Simulation summary

Crystal  Space group  System  Theory  Remark  Result
o-HfO<sub>2</sub>  No. 29  cobalt at an interstitial site (Co<sub>i</sub>)  DD-RSH-CAM  a lower state may be missing; less sure for a partly filled d or f shell; a charge may not be stable; this method missed its lab check  transition level above valence band (-2/-3) 6.91 eV; transition level below conduction band (-2/-3) 0.21 eV
scandium-doped ZrO<sub>2</sub>, monoclinic P21/c polymorph, 12.5% cation-site substitution, 3.12% of O sites vacant as compensation  -  clamped to the polar phase's (001) plane at +2% biaxial strain, in its own lowest orientation, one quasi-random Zr28Sc4O62 cell  HSE06 on r²SCAN+rVV10 geometries  not checked against measurements; the polar phase is strongly distorted  highest filled level relative to the polar Pca21 film's (aligned at the anions) 0.12 eV; lowest empty level relative to the polar Pca21 film's (aligned at the anions) -0.10 eV
Co(CO)<sub>4</sub> on Co/Si-terminated CoSi(100) with 6.8 preadsorbed Cl atoms/nm²  -  1.17 nm² cell  rev-vdW-DF2  this method missed its lab check on clean surfaces; the surface itself rearranges; the layer rearranges into a higher form than its reference, and a lower one may exist; a pose with a barely broken bond is lower; an adsorbed state may be short-lived; it may split as it lands  adsorption energy (negative if bound) -1.41 eV
pristine Ru(0001)  -  band of the symmetric Ru-N stretch of N bonded to two C and two Ru (mixed with the motion of the slab's own bonds; one mode per cell) at the reacting site after the step SiMe3* → SiMe2* + Me* (earlier: SiMe3(NMe2) dissociates at its bond to NMe2), 1.0 nm² cell  GGA-PBEsol  the product may have lower forms  mean length of the stretching bonds 2.122 Å
beryllium-doped SiGe (F-43m) with a dopant concentration of 3.7×10²⁰ atoms/cm³ (1.56% of the germanium replaced)  -  ordered alloy, periodic array of neutral dopants, at the undoped r2SCAN lattice, no spin-orbit coupling  LAK on r²SCAN geometries  not checked against measurements  Fermi level below the valence band edge 0.260 eV; Fermi level below the conduction band edge 1.297 eV
Sn_Ga with added H near the a-Al<sub>2</sub>O<sub>3</sub>/a-InGaZnO<sub>4</sub> interface  -  2.5 Å into the amorphous InGaZnO4 from interface 2  HISS  one site in one model; includes a wider rearrangement of the stack; not checked against measurements  binding energy (positive if bound) relative to a free H atom (charge +1 before and after) 1.25 eV; binding energy (positive if bound) relative to a free H atom (Fermi level at the CBM of amorphous InGaZnO4) 2.46 eV
CH<sub>3</sub>C(CH<sub>2</sub>)CH<sub>2</sub> on Al/Cu-terminated θ-CuAl<sub>2</sub>(101)  -  -  RPBE//rev-vdW-DF2  the same calculation in rev-vdW-DF2 missed its lab check; the surface itself rearranges  formation energy (against CH4(g) and H2(g)) 4.27 eV
Sb<sub>2</sub>Te<sub>3</sub>  -  lattice Te atom given an initial recoil energy, tetradymite structure, bonded to 6 Sb, 140-atom cell at 0 K, at r2SCAN+rVV10's lattice, kicked about 3° off the line of one of its bonds, towards that neighbour, 3° from pointing at a bonded neighbour, 132° from the c axis, on a line that passes 0.2 Å from the Sb atom 3.2 Å ahead, one trajectory after a recoil of 9.09 eV  PBEsol on r²SCAN geometries  not checked against measurements  potential energy over the perfect crystal's (at the trajectory's highest frame) 5.95 eV